| Compound | Symmetry | Theory | Remark | Result |
|---|---|---|---|---|
| tetragonal BaSrAg | #107 | WC | doubtful | mean Fermi velocity 3.427 10⁵ m/s |
| AuCu2Ag | Pmmm | r2SCAN | - | density 12.40 g/cm³; mean distance to the nearest neighbour 2.691 Å; lattice constant a 2.833 Å; lattice constant b 3.599 Å; lattice constant c 5.674 Å; mean distance from the Ag site to its 12 nearest neighbours 2.745 Å |
| trigonal Mn2PtNi9 | #164 | r2SCAN | - | lowest optical phonon at the zone centre (negative if imaginary) 100.3 cm⁻¹ |
| monoclinic Mg3La2 | #12 | HSE06 | - | computed band gap 0.0 eV |
| GaIBr | C2/m | r2SCAN+D3(BJ) | - | mean electron mass 0.38 electron masses |
| monoclinic Ga2Se3 | #8 | HSE06 | - | density 4.417 g/cm³; mean distance to the nearest neighbour 2.373 Å; lattice constant a 17.06 Å; lattice constant b 3.866 Å; lattice constant c 9.448 Å; β of the conventional cell 114.7 ° |
| Ti3WC2As2 | P3m1 | HSE06 | - | density of states within about 0.2 eV of the Fermi level 0.172 states/eV per atom |
| monoclinic ordered LaAlTe0.5Se1.5 | #6 | optPBE-vdW | - | lowest optical phonon at the zone centre (negative if imaginary) 76.23 cm⁻¹ |